First-principles data

* a-(HfO₂)₀.₆₇(ZrO₂)₀.₂₃₁(La₂O₃)₀.₀₉₉: r²SCAN+rVV10 (remark: a learned potential made the glass; this method failed its lab check; its conductivities tend to be low) Allen-Feldman thermal conductivity at 300 K 0.806 W/(m K), thermal diffusivity at 300 K 0.330 mm²/s
* amorphous La56Al33Zr11 oxide: r²SCAN+rVV10 (remark: a learned potential made the glass; this method failed its lab check; its conductivities tend to be low) Allen-Feldman thermal conductivity at 300 K 0.770 W/(m K), thermal diffusivity at 300 K 0.357 mm²/s
* a-(In₂O₃)₀.₂₆₆(SnO₂)₀.₅₀₆(WO₃)₀.₂₂₈: r²SCAN+rVV10 (remark: a learned potential made the glass; this method failed its lab check; its conductivities tend to be low) Allen-Feldman thermal conductivity at 300 K 0.682 W/(m K), thermal diffusivity at 300 K 0.290 mm²/s
* amorphous Zn62Ga17Si12In9 oxide: r²SCAN+rVV10 (remark: a learned potential made the glass; this method failed its lab check; its conductivities tend to be low) Allen-Feldman thermal conductivity at 300 K 0.724 W/(m K), thermal diffusivity at 300 K 0.279 mm²/s
* a-(TiO₂)₀.₆₇(SiO₂)₀.₂₁(HfO₂)₀.₁₂: r²SCAN+rVV10 (remark: a learned potential made the glass; this method failed its lab check; its conductivities tend to be low) Allen-Feldman thermal conductivity at 300 K 0.971 W/(m K), thermal diffusivity at 300 K 0.404 mm²/s
* a-(TiO₂)₀.₆₁(ZrO₂)₀.₃₉: r²SCAN+rVV10 (remark: a learned potential made the glass; this method failed its lab check; its conductivities tend to be low) Allen-Feldman thermal conductivity at 300 K 1.12 W/(m K), thermal diffusivity at 300 K 0.430 mm²/s
* a-(Al₂O₃)₀.₄₉₅(B₂O₃)₀.₃₇₄(SiO₂)₀.₁₃₁: r²SCAN+rVV10 (remark: a learned potential made the glass; this method failed its lab check; its conductivities tend to be low) Allen-Feldman thermal conductivity at 300 K 0.963 W/(m K), thermal diffusivity at 300 K 0.462 mm²/s
* a-(ZrO₂)₀.₅₁(SiO₂)₀.₃₅(HfO₂)₀.₁₄: r²SCAN+rVV10 (remark: a learned potential made the glass; this method failed its lab check; its conductivities tend to be low) Allen-Feldman thermal conductivity at 300 K 0.787 W/(m K), thermal diffusivity at 300 K 0.349 mm²/s
* a-Ge₅Si₇Te₆₁Se₂₇: r²SCAN+rVV10 (remark: a learned potential made the glass; this method failed its lab check; its conductivities tend to be low) Allen-Feldman thermal conductivity at 300 K 0.125 W/(m K), thermal diffusivity at 300 K 0.109 mm²/s
* amorphous Ge18Te44Se38: r²SCAN+rVV10 (remark: a learned potential made the glass; this method failed its lab check; its conductivities tend to be low) Allen-Feldman thermal conductivity at 300 K 0.128 W/(m K), thermal diffusivity at 300 K 0.107 mm²/s
* amorphous Ge23Se48Te29: r²SCAN+rVV10 (remark: a learned potential made the glass; this method failed its lab check; its conductivities tend to be low) Allen-Feldman thermal conductivity at 300 K 0.123 W/(m K), thermal diffusivity at 300 K 0.102 mm²/s
* a-Si₆₄C₁₀N₁₈H₈ (at.%, mass density 2.535 g cm⁻³): r²SCAN+rVV10 (remark: a learned potential made the glass; this method failed its lab check; its conductivities tend to be low) Allen-Feldman thermal conductivity at 300 K 0.813 W/(m K), thermal diffusivity at 300 K 0.431 mm²/s
* amorphous Si63Mg37 oxide: r²SCAN+rVV10 (remark: a learned potential made the glass; this method failed its lab check; its conductivities tend to be low) Allen-Feldman thermal conductivity at 300 K 0.987 W/(m K), thermal diffusivity at 300 K 0.483 mm²/s
* a-(HfO₂)₀.₆₉₁(SiO₂)₀.₂₇₈(Al₂O₃)₀.₀₃₁: r²SCAN+rVV10 (remark: a learned potential made the glass; this method failed its lab check; its conductivities tend to be low) Allen-Feldman thermal conductivity at 300 K 0.711 W/(m K), thermal diffusivity at 300 K 0.304 mm²/s
* a-Si₀.₈₄Mg₀.₁₆O₁.₁₂N₀.₄₈: r²SCAN+rVV10 (remark: a learned potential made the glass; this method failed its lab check; its conductivities tend to be low) Allen-Feldman thermal conductivity at 300 K 1.10 W/(m K), thermal diffusivity at 300 K 0.552 mm²/s
* amorphous Sb12Ge7Se81: r²SCAN+rVV10 (remark: a learned potential made the glass; this method failed its lab check; its conductivities tend to be low) Allen-Feldman thermal conductivity at 300 K 0.133 W/(m K), thermal diffusivity at 300 K 0.103 mm²/s
* a-Ge₄₀Se₂₈S₃₂: r²SCAN+rVV10 (remark: a learned potential made the glass; this method failed its lab check; its conductivities tend to be low) Allen-Feldman thermal conductivity at 300 K 0.201 W/(m K), thermal diffusivity at 300 K 0.139 mm²/s
* a-(SnO₂)₀.₆₇₅(In₂O₃)₀.₃₂₅: r²SCAN+rVV10 (remark: a learned potential made the glass; this method failed its lab check; its conductivities tend to be low) Allen-Feldman thermal conductivity at 300 K 0.795 W/(m K), thermal diffusivity at 300 K 0.324 mm²/s
* amorphous In2ZnO4: r²SCAN+rVV10 (remark: a learned potential made the glass; this method failed its lab check; its conductivities tend to be low) Allen-Feldman thermal conductivity at 300 K 0.791 W/(m K), thermal diffusivity at 300 K 0.311 mm²/s
* a-(HfO₂)₀.₇₄₂(La₂O₃)₀.₂₅₈: r²SCAN+rVV10 (remark: a learned potential made the glass; this method failed its lab check; its conductivities tend to be low) Allen-Feldman thermal conductivity at 300 K 0.773 W/(m K), thermal diffusivity at 300 K 0.331 mm²/s
* amorphous As21In17Se56S6: r²SCAN+rVV10 (remark: a learned potential made the glass; this method failed its lab check; its conductivities tend to be low) Allen-Feldman thermal conductivity at 300 K 0.165 W/(m K), thermal diffusivity at 300 K 0.117 mm²/s
* a-SiO₀.₅₁₁N₀.₉₉₂: r²SCAN+rVV10 (remark: a learned potential made the glass; this method failed its lab check; its conductivities tend to be low) Allen-Feldman thermal conductivity at 300 K 1.29 W/(m K), thermal diffusivity at 300 K 0.638 mm²/s
* amorphous Si65La18Ti11Zr6 oxide: r²SCAN+rVV10 (remark: a learned potential made the glass; this method failed its lab check; its conductivities tend to be low) Allen-Feldman thermal conductivity at 300 K 0.705 W/(m K), thermal diffusivity at 300 K 0.370 mm²/s
* amorphous Sb37Te63: r²SCAN+rVV10 (remark: a learned potential made the glass; this method failed its lab check; its conductivities tend to be low) Allen-Feldman thermal conductivity at 300 K 0.171 W/(m K), thermal diffusivity at 300 K 0.148 mm²/s
* a-(Y₂O₃)₀.₈₆(La₂O₃)₀.₀₈(Al₂O₃)₀.₀₆: r²SCAN+rVV10 (remark: a learned potential made the glass; this method failed its lab check; its conductivities tend to be low) Allen-Feldman thermal conductivity at 300 K 0.896 W/(m K), thermal diffusivity at 300 K 0.390 mm²/s
* a-(BaO)₀.₃₄(ZrO₂)₀.₀₈(TeO₂)₀.₅₈: r²SCAN+rVV10 (remark: a learned potential made the glass; this method failed its lab check; its conductivities tend to be low) Allen-Feldman thermal conductivity at 300 K 0.394 W/(m K), thermal diffusivity at 300 K 0.215 mm²/s
* a-(SnO₂)₀.₇₉₅(Ga₂O₃)₀.₂₀₅: r²SCAN+rVV10 (remark: a learned potential made the glass; this method failed its lab check; its conductivities tend to be low) Allen-Feldman thermal conductivity at 300 K 0.806 W/(m K), thermal diffusivity at 300 K 0.327 mm²/s
* amorphous Si54K30P16 oxide: r²SCAN+rVV10 (remark: a learned potential made the glass; this method failed its lab check; its conductivities tend to be low) Allen-Feldman thermal conductivity at 300 K 0.562 W/(m K), thermal diffusivity at 300 K 0.333 mm²/s
* a-Ge₂₈As₃₆S₃₆: r²SCAN+rVV10 (remark: a learned potential made the glass; this method failed its lab check; its conductivities tend to be low) Allen-Feldman thermal conductivity at 300 K 0.202 W/(m K), thermal diffusivity at 300 K 0.134 mm²/s
* a-Ge₁₄Sb₂₂Se₆₄: r²SCAN+rVV10 (remark: a learned potential made the glass; this method failed its lab check; its conductivities tend to be low) Allen-Feldman thermal conductivity at 300 K 0.145 W/(m K), thermal diffusivity at 300 K 0.114 mm²/s
* a-(PbO)₀.₆₆₇(Ta₂O₅)₀.₃₃₃: r²SCAN+rVV10 (remark: a learned potential made the glass; this method failed its lab check; its conductivities tend to be low) Allen-Feldman thermal conductivity at 300 K 0.438 W/(m K), thermal diffusivity at 300 K 0.223 mm²/s
* a-(HfO₂)₀.₈₆₅(Ta₂O₅)₀.₀₈₁(ZrO₂)₀.₀₅₄: r²SCAN+rVV10 (remark: a learned potential made the glass; this method failed its lab check; its conductivities tend to be low) Allen-Feldman thermal conductivity at 300 K 0.844 W/(m K), thermal diffusivity at 300 K 0.331 mm²/s